Calculations on intermetallic Rh<sub>2</sub>ZnCoBi<sub>8</sub> (I4/mmm) with PBEsol (remark: without LO-TO splitting) yield a highest phonon wavenumber at q = 0 (without LO–TO splitting) of 134 cm-1.

With PET-OMat-S (machine-learned potential), we obtain for the cesium rubidium ruthenium fluoride Cs<sub>2</sub>RbRuF<sub>6</sub> (I4/m) a softest optical mode frequency at q = 0 (negative if unstable) of 29.94 cm-1.

Calculations on hexagonal NiMnSi (at 6 GPa) with HSE06 yield a magnetic moment of 1.3 μ_B/atom. In the lab, NiMnSi (orthorhombic Co2P type, Pnma) at ambient pressure shows a saturation moment per atom of 0.837 μB (powder, Faraday method).

With GFN1-xTB (tight binding), we obtain for GeBi<sub>2</sub>Te<sub>4</sub> (R-3m) (-3.6% [11-20] uniaxial strain, lateral dimensions fixed) an E<sub>strain</sub> of 12.02 meV/atom and a σ<sub>uniaxial</sub> (tensile > 0) of -3.917 GPa.

Calculations on Sn<sub>2</sub>Hf<sub>2</sub>S<sub>5</sub>Se<sub>3</sub> (P3m1) with r2SCAN yield a theoretical smallest valence-to-conduction band gap at the same k-point of 1.695 eV.

With rev-vdW-DF2, we obtain for SnHfS<sub>3</sub>Se (Pm) a theoretical band-gap energy of 0.0 eV.

With vdW-DF2, we obtain for AlBNP (C2/m) (at 5 GPa) a conduction-band effective mass of 0.64 m₀.

Calculations on PbSnIn<sub>2</sub>Pd<sub>8</sub>Sb<sub>4</sub> (Cmmm) with r2SCAN yield a ρ<sub>calc</sub> of 9.498 g/cm³, a nearest-neighbor distance averaged over all atoms of 2.717 Å, a unit-cell edge length a of 8.568 Å, a length of lattice vector b of 11.25 Å, a unit cell dimension c of 6.868 Å and an average Pd-site bond length (6 nearest neighbors) of 2.769 Å.